Compound & Functional & Polaron effective mass m*_p (electron) [mₑ] \\
\hline
A-La2O3 & r2SCAN & 3.5 \\